First-principles data

EuSrAsI in R3m by HSE -> calculated band gap 1.0 eV